DFT results

Calculations on the N-H pair (N_O–H_i) in zinc oxide (spin magnetic moments of 1 and 0 μB in charge states +1 and 0, respectively, metastable in charge state 0) with HSE (remark: the carrier changes its orbital on the way; one vibration describes it poorly; from an extrapolated curve; such barriers missed their lab check, and real ones can be far lower) yield a Marcus capture barrier (electron capture at charge +1) of 0.45 eV, a classical capture barrier from the configuration-coordinate curves (hole capture at charge 0) of 0.04 eV and a Marcus capture barrier (hole capture at charge 0) of 0.05 eV.